Computed values

Task: estimate the GGA-PBE result for PbZrS3 [Pnma] (-1.2% biaxial strain in the (010) plane).
Answer: reciprocal of the direction-averaged inverse hole effective mass 0.839 m_0, strain energy 1.353 meV per atom and mean in-plane normal stress in the tension-positive convention -0.631 GPa

Task: estimate the GGA-PBE result for W3MoS4Se4 [Pm] (-0.75% [010] uniaxial strain).
Answer: reciprocal of the direction-averaged inverse hole effective mass 0.794 m_0

Q: What does GGA-PBEsol give for LaYTe3 [P3m1]?
A: The reciprocal of the direction-averaged inverse hole effective mass is 0.218 m_0, the VRH shear modulus G is 10.04 GPa, the Young's modulus E in the Hill approximation is 27.97 GPa, the elastic stiffness c11 is 56.33 GPa and the elastic stiffness c12 is 43.44 GPa.

Task: estimate the LAK result for NaInO2 [R-3m] (+1% [11-20] uniaxial strain) (remark: doubtful).
Answer: reciprocal of the direction-averaged inverse hole effective mass 1.672 m_0

Task: estimate the mBJ result for Pb2ZrHfO6 [Cm] (cell parameters taken from Pb2ZrTiO6).
Answer: reciprocal of the direction-averaged inverse hole effective mass 0.649 m_0

Task: estimate the GGA-PBE result for KPb2PCl2 [P-6m2].
Answer: reciprocal of the direction-averaged inverse hole effective mass 0.621 m_0, VRH shear modulus G 14.00 GPa, Young's modulus E in the Hill approximation 36.40 GPa, elastic stiffness c11 45.45 GPa and elastic stiffness c12 23.14 GPa

Q: What does mBJ give for PbTi2SnO6 [P4/mmm]?
A: The reciprocal of the direction-averaged inverse hole effective mass is 0.504 m_0.

Task: estimate the GGA-PBE result for SnGeSiN4 [Pm] (biaxially strained by -1% in the (001) plane) (remark: doubtful).
Answer: reciprocal of the direction-averaged inverse hole effective mass 1.724 m_0

Task: estimate the LDA result for Ti2Ni2AlSb [R3m].
Answer: reciprocal of the direction-averaged inverse hole effective mass 0.817 m_0

Task: estimate the GGA-PBEsol result for Ba3ZrTi2O9 [Pmm2] (-1% [001] uniaxial strain) (remark: doubtful).
Answer: reciprocal of the direction-averaged inverse hole effective mass 1.267 m_0

Q: What does r²SCAN give for HgBr [I4/mmm] (-0.8% [100] uniaxial strain) (remark: doubtful)?
A: The reciprocal of the direction-averaged inverse hole effective mass is 0.716 m_0.

Q: What does GGA-PBEsol give for HfSn3O6 [P4/mmm]?
A: The reciprocal of the direction-averaged inverse hole effective mass is 0.399 m_0.

Task: estimate the r²SCAN result for ordered Ge0.5Si0.5O2 [I-4] (remark: doubtful).
Answer: reciprocal of the direction-averaged inverse hole effective mass 5.644 m_0

Task: estimate the GGA-PBEsol result for ordered Sc0.5Al0.5N [R-3m] (+1% [11-20] uniaxial strain).
Answer: reciprocal of the direction-averaged inverse hole effective mass 0.484 m_0, strain energy 1.206 meV per atom and axial stress under uniaxial loading (tensile positive) 3.917 GPa

Q: What does PW91+SOC give for a sheet of LaYGeI2 (remark: doubtful: the gap is so narrow that the bands may be inverted)?
A: The reciprocal of the direction-averaged inverse hole effective mass is 0.435 m_0.

Q: What does PBE+D3(BJ) give for MgZnSn2O6 [R3]?
A: The reciprocal of the direction-averaged inverse hole effective mass is 2.152 m_0.

Task: estimate the GGA-PBE result for orthorhombic MgSiN2 (+1.6% (001) biaxial strain, out-of-plane dimension fixed).
Answer: reciprocal of the direction-averaged inverse hole effective mass 1.422 m_0, strain energy 7.208 meV per atom and mean in-plane normal stress in the tension-positive convention 6.577 GPa

Q: What does r²SCAN give for NaNbN2 [R-3m] (+3% (0001) biaxial strain, out-of-plane dimension fixed) (remark: doubtful)?
A: The reciprocal of the direction-averaged inverse hole effective mass is 0.332 m_0.

Task: estimate the LAK result for ordered Ge0.1Si0.9 [Cm] (+2% [010] uniaxial strain).
Answer: reciprocal of the direction-averaged inverse hole effective mass 0.225 m_0

Q: What does LDA give for HgZnPI [Pmm2] (biaxially strained by +1% in the (001) plane)?
A: The reciprocal of the direction-averaged inverse hole effective mass is 0.363 m_0, the strain energy is 1.360 meV per atom and the mean in-plane normal stress in the tension-positive convention is 0.785 GPa.

Task: estimate the GGA-PBE result for ordered Ge1.5Si1.5N4 [Imm2] ([001]–[010] shear strain: +0.75%).
Answer: reciprocal of the direction-averaged inverse hole effective mass 0.770 m_0, strain energy 0.425 meV per atom and tangential stress 1.952 GPa

Q: What does r²SCAN give for ordered AlP0.75As0.25 [Cm]?
A: The reciprocal of the direction-averaged inverse hole effective mass is 0.336 m_0.

Q: What does GGA-PBEsol give for GaPO4 [Pnma] (cell parameters taken from InPO4)?
A: The reciprocal of the direction-averaged inverse hole effective mass is 2.439 m_0.

Q: What does PBE+D3(BJ) give for ordered Ge0.25Si0.75O2 [C2/m] (biaxially strained by +1% in the (001) plane)?
A: The reciprocal of the direction-averaged inverse hole effective mass is 1.281 m_0.